Simulation summary

Q: What does hybrid DFT (HSE06) give for PtZrSi (P31m)?
A: The theoretical occupied-unoccupied gap is 0.000 eV.

Q: What does hybrid DFT (HSE06) give for a Sb atom occupying a Te lattice site (site 4 of 4) in ordered Cd0.375Zn0.625S0.5Te0.5 (P3m1) (1 out of 12)?
A: The theoretical occupied-unoccupied gap is 0.000 eV.